Simulation summary

Al<sub>4</sub>PAs<sub>2</sub>Sb in Pmm2, orthorhombic by r²SCAN → hole conductivity effective mass (directional harmonic mean) 0.351 m0, polycrystalline shear modulus in the Voigt-Reuss-Hill approximation 43.00 GPa, Young's modulus (Voigt–Reuss–Hill average) 107.9 GPa, Poisson's ratio (Hill) 0.255, theoretical Vickers hardness (H<sub>v</sub>, empirical model) 6.492 GPa
NaCrTeS<sub>4</sub> in P2/m, monoclinic by GGA-PBE → hole conductivity effective mass (directional harmonic mean) 1.455 m0, largest local magnetic moment (spin contribution) 2.695 Bohr magnetons
ordered In<sub>0.5</sub>Ga<sub>1.5</sub>O<sub>3</sub> in Cm, monoclinic, +2% biaxial strain in the (010) plane by GGA-PBEsol → hole conductivity effective mass (directional harmonic mean) 3.663 m0, energy relative to the unstrained structure 7.871 meV per atom, avg. in-plane stress (+ = tension) 5.688 GPa
ordered In<sub>0.5</sub>Sc<sub>0.5</sub>N in P3m1, trigonal by WC (remark: doubtful) → hole conductivity effective mass (directional harmonic mean) 0.574 m0